Calculated properties

Within r2SCAN, PdB3 (P-3) is found to have a calculated density of 6.22 g cm⁻³, an energy relative to competing phases of 94 meV/atom, a cohesive energy of the solid of 5.68 eV per atom and a N(EF) of 0.11 per eV per atom. Within r2SCAN, Th2HfO6 (P2_1/c, No. 14) is found to have a calculated density of 9.78 g cm⁻³, an energy relative to competing phases of 51 meV/atom and a cohesive energy of the solid of 7.93 eV per atom. Within r²SCAN+rVV10, ZnMn2SiS5 (P2_1/c, No. 14) is found to have a calculated density of 3.47 g cm⁻³, an energy relative to competing phases of 80 meV/atom and a cohesive energy of the solid of 4.10 eV per atom. Within r2SCAN, Na4HgNiO3 (P4/mmm, No. 123) is found to have a calculated density of 4.73 g cm⁻³, an energy relative to competing phases of 88 meV/atom and a cohesive energy of the solid of 3.13 eV per atom. In2RuNbO8 (P2/c) was studied in r2SCAN, where its calculated density equals 6.42 g cm⁻³ and its cohesive energy of the solid equals 5.29 eV per atom. Within r2SCAN, CaB2H8 (Pmna, No. 53) is found to have a calculated density of 1.32 g cm⁻³ and a cohesive energy of the solid of 3.17 eV per atom. Experiment gives CaB2H8 (phase not stated) a density of 1.069 g/cm³. ordered BiSb1.5P1.5 (P-1, No. 2) was studied in r²SCAN+rVV10, where its calculated density equals 6.22 g cm⁻³, its energy relative to competing phases equals 44 meV/atom, its cohesive energy of the solid equals 2.98 eV per atom and its N(EF) equals 0.06 per eV per atom. Within r²SCAN+U+rVV10, Cu2SiO4 (P4_2/nnm, No. 134) is found to have a calculated density of 4.75 g cm⁻³ and an energy relative to competing phases of 102 meV/atom. Mo3ReO12 (Pc, No. 7) was studied in r²SCAN+U, where its calculated density equals 5.12 g cm⁻³, its energy relative to competing phases equals 12 meV/atom and its N(EF) equals 0.07 per eV per atom. LiCrBO3(OH) (Cc, No. 9) was studied in r²SCAN+U, where its calculated density equals 3.72 g cm⁻³ and its energy relative to competing phases equals 58 meV/atom. Within r²SCAN+rVV10, HfSnO4 (Pca2_1, No. 29) is found to have a calculated density of 9.10 g cm⁻³ and a cohesive energy of the solid of 6.43 eV per atom. TlYNbO2 (P3) was studied in r2SCAN, where its calculated density equals 7.70 g cm⁻³, its energy relative to competing phases equals 156 meV/atom, its cohesive energy of the solid equals 5.89 eV per atom and its N(EF) equals 0.29 per eV per atom. Within r²SCAN+rVV10, ZnInPTe (P3m1, No. 156) is found to have a calculated density of 5.25 g cm⁻³, an energy relative to competing phases of 15 meV/atom and a cohesive energy of the solid of 3.02 eV per atom. Bi2Co2Ga2O9 (Pbam, No. 55) (spin-restricted) was studied in r²SCAN+U+rVV10, where its calculated density equals 7.50 g cm⁻³. Co3SnSi (P4/nmm, No. 129) was studied in r2SCAN, where its calculated density equals 7.83 g cm⁻³, its energy relative to competing phases equals 72 meV/atom, its cohesive energy of the solid equals 4.54 eV per atom and its N(EF) equals 0.54 per eV per atom. Within r2SCAN, NaZnBi6 (P6/mmm, No. 191) is found to have a calculated density of 9.03 g cm⁻³, an energy relative to competing phases of 176 meV/atom, a cohesive energy of the solid of 1.96 eV per atom and a N(EF) of 0.40 per eV per atom. ZnRh2O5 (P6_3/mmc, No. 194) was studied in r2SCAN, where its calculated density equals 6.11 g cm⁻³, its energy relative to competing phases equals 238 meV/atom, its cohesive energy of the solid equals 4.21 eV per atom and its N(EF) equals 0.48 per eV per atom. CuPtSe2 (P2_1/m, No. 11) was studied in r²SCAN+rVV10, where its calculated density equals 9.17 g cm⁻³, its energy relative to competing phases equals 31 meV/atom, its cohesive energy of the solid equals 4.22 eV per atom and its N(EF) equals 0.20 per eV per atom. NiRhTe4 (P21/c) was studied in r2SCAN, where its calculated density equals 8.21 g cm⁻³, its energy relative to competing phases equals 44 meV/atom, its cohesive energy of the solid equals 3.50 eV per atom and its N(EF) equals 0.49 per eV per atom. CoRhSbAs3 (P-1, No. 2) (spin-restricted) was studied in r²SCAN+rVV10, where its calculated density equals 8.10 g cm⁻³ and its cohesive energy of the solid equals 4.20 eV per atom. Within r2SCAN, Ag3InGeO5 (C2/m) is found to have a calculated density of 7.27 g cm⁻³, an energy relative to competing phases of 36 meV/atom, a cohesive energy of the solid of 3.97 eV per atom and a N(EF) of 0.03 per eV per atom. AlMo3O6 (P6_3/m, No. 176) was studied in r2SCAN, where its calculated density equals 5.38 g cm⁻³, its energy relative to competing phases equals 351 meV/atom and its cohesive energy of the solid equals 5.65 eV per atom. YMo5 (C2/m, No. 12) was studied in r2SCAN, where its calculated density equals 8.62 g cm⁻³, its energy relative to competing phases equals 66 meV/atom, its cohesive energy of the solid equals 5.31 eV per atom and its N(EF) equals 0.69 per eV per atom. La2Ni2Te5 (C2/m, No. 12) was studied in r²SCAN+rVV10, where its calculated density equals 7.07 g cm⁻³, its energy relative to competing phases equals 56 meV/atom, its cohesive energy of the solid equals 4.51 eV per atom and its N(EF) equals 0.40 per eV per atom.